compound & case & method & remark & result \\
\hline
O-site Cl dopant in a-Ga$_2$O$_3$ & O site originally coordinated by four Ga atoms at 1.86, 1.94, 2.05 and 2.08 Å & HSE06 & a learned potential made the glass; not checked against measurements; one site in one model; includes a lasting rearrangement of the glass; a lower form of another sort isn't counted & reaction energy of filling the O vacancy (negative if favourable) (from ½Cl2, charge 0 when empty and +1 when filled, Fermi level at the conduction band minimum) -0.45 eV; reaction energy of filling the O vacancy (negative if favourable) (from ½Cl2, charge +2 when empty and +1 when filled, Fermi level at the conduction band minimum) -1.66 eV \\
N on O's site in amorphous Ga-Zn oxide (Ga:Zn = 1:2) & at an O site originally bonded to Ga at 1.82 Å, Zn at 1.92 Å, Zn at 1.99 Å & HISS & a learned potential made the glass; not checked against measurements, and a related check on crystals missed; one site in one model & reaction energy of filling the O vacancy (negative if favourable) (from ½N2, charge 0 when empty and -1 when filled, Fermi level at the conduction band minimum) -0.63 eV; reaction energy of filling the O vacancy (negative if favourable) (from ½N2, charge +2 when empty and -1 when filled, Fermi level at the conduction band minimum) -2.57 eV \\
F occupying the oxygen site in amorphous 3:2:1 In-Ga-Zn oxide & at an O site originally bonded to Ga at 1.88 Å, Zn at 2.15 Å, In at 2.17 Å, Ga at 2.25 Å & HISS & a learned potential made the glass; not checked against measurements; one site in one model & reaction energy of filling the O vacancy (negative if favourable) (from ½F2, charge 0 when empty and +1 when filled, Fermi level at the conduction band minimum) -4.05 eV; reaction energy of filling the O vacancy (negative if favourable) (from ½F2, charge +2 when empty and +1 when filled, Fermi level at the conduction band minimum) -5.00 eV \\
F on O's site in amorphous In-Zn oxide (In:Zn = 2:1) & at an O site originally bonded to In at 2.09 Å, In at 2.22 Å, In at 2.25 Å, Zn at 2.47 Å & DD-PBE0 & a learned potential made the glass; not checked against measurements; one site in one model; includes a lasting rearrangement of the glass & reaction energy of filling the O vacancy (negative if favourable) (from ½F2, charge 0 when empty and +1 when filled, Fermi level at the conduction band minimum) -4.13 eV; reaction energy of filling the O vacancy (negative if favourable) (from ½F2, charge +2 when empty and +1 when filled, Fermi level at the conduction band minimum) -3.19 eV \\
N on O's site in amorphous In-Ga oxide (In:Ga = 1:5) & at an O site originally bonded to Ga at 1.89 Å, Ga at 1.93 Å, Ga at 2.06 Å, Ga at 2.28 Å & HSE06 (relaxed in HSE06) & a learned potential made the glass; not checked against measurements, and a related check on crystals missed; one site in one model & reaction energy of filling the O vacancy (negative if favourable) (from ½N2, charge 0 when empty and -1 when filled, Fermi level at the conduction band minimum) -0.15 eV; reaction energy of filling the O vacancy (negative if favourable) (from ½N2, charge +2 when empty and -1 when filled, Fermi level at the conduction band minimum) 0.07 eV \\
substitutional Cl on the O site in amorphous Ga-Zn-O (Ga:Zn = 1:5) & averaged over sites & HISS & a learned potential made the glass; not checked against measurements & reaction energy of filling the O vacancy (negative if favourable) (from ½Cl2, charge 0 when empty and +1 when filled, Fermi level at the conduction band minimum) -1.45 eV; reaction energy of filling the O vacancy (negative if favourable) (from ½Cl2, charge +2 when empty and +1 when filled, Fermi level at the conduction band minimum) -3.11 eV \\
F occupying the oxygen site in amorphous 1:4:1 In-Ga-Zn oxide & O site, originally CN = 3 with r(O–Ga) = 1.83, 1.87, 1.97 Å & HSE06 (relaxed in HSE06) & a learned potential made the glass; not checked against measurements; one site in one model & reaction energy of filling the O vacancy (negative if favourable) (from ½F2, charge 0 when empty and +1 when filled, Fermi level at the conduction band minimum) -4.26 eV; reaction energy of filling the O vacancy (negative if favourable) (from ½F2, charge +2 when empty and +1 when filled, Fermi level at the conduction band minimum) -5.02 eV \\
F_O defect in amorphous InGaZnO$_4$ with a low mass density of 5.53 g cm⁻³ & O site, defect-free cell: d(O–Zn) = 1.82 Å, d(O–Ga) = 1.90 Å, d(O–In) = 2.21, 2.49 Å & r2SCAN & a learned potential made the glass; not checked against measurements; one site in one model & reaction energy of filling the O vacancy (negative if favourable) (from ½F2, charge 0 when empty and +1 when filled, Fermi level at the conduction band minimum) -4.22 eV; reaction energy of filling the O vacancy (negative if favourable) (from ½F2, charge +2 when empty and +1 when filled, Fermi level at the conduction band minimum) -4.20 eV \\
F on O's site in amorphous In-Zn oxide (In:Zn = 1:5) & at an O site originally bonded to Zn at 1.93 Å, Zn at 1.99 Å, Zn at 2.04 Å, Zn at 2.07 Å & DD-PBE0 & a learned potential made the glass; not checked against measurements; one site in one model & reaction energy of filling the O vacancy (negative if favourable) (from ½F2, charge 0 when empty and +1 when filled, Fermi level at the conduction band minimum) -4.56 eV; reaction energy of filling the O vacancy (negative if favourable) (from ½F2, charge +2 when empty and +1 when filled, Fermi level at the conduction band minimum) -4.30 eV \\
N occupying the oxygen site in amorphous 2:1:2 In-Ga-Zn oxide & O site, d(Ga–O) = 1.82, 1.85 Å and d(Zn–O) = 1.98 Å in the defect-free cell & HISS & a learned potential made the glass; not checked against measurements, and a related check on crystals missed; one site in one model & reaction energy of filling the O vacancy (negative if favourable) (from ½N2, charge 0 when empty and -1 when filled, Fermi level at the conduction band minimum) -0.55 eV; reaction energy of filling the O vacancy (negative if favourable) (from ½N2, charge +2 when empty and -1 when filled, Fermi level at the conduction band minimum) -0.39 eV \\
substitutional F on the O site in amorphous In-Ga-O (In:Ga = 1:1) & O site originally coordinated by two Ga at 1.82 and 2.01 Å and two In at 2.16 and 2.20 Å & HSE06 (relaxed in HSE06) & a learned potential made the glass; not checked against measurements; one site in one model & reaction energy of filling the O vacancy (negative if favourable) (from ½F2, charge 0 when empty and +1 when filled, Fermi level at the conduction band minimum) -4.09 eV; reaction energy of filling the O vacancy (negative if favourable) (from ½F2, charge +2 when empty and +1 when filled, Fermi level at the conduction band minimum) -3.60 eV \\
Cl on O's site in amorphous In-Ga-Zn oxide (In:Ga:Zn = 3:1:1) & at an O site originally bonded to Zn at 1.96 Å, Zn at 2.06 Å, In at 2.08 Å, Zn at 2.14 Å & HSE06 (relaxed in HSE06) & a learned potential made the glass; not checked against measurements; one site in one model & reaction energy of filling the O vacancy (negative if favourable) (from ½Cl2, charge 0 when empty and +1 when filled, Fermi level at the conduction band minimum) -1.90 eV; reaction energy of filling the O vacancy (negative if favourable) (from ½Cl2, charge +2 when empty and +1 when filled, Fermi level at the conduction band minimum) -1.89 eV \\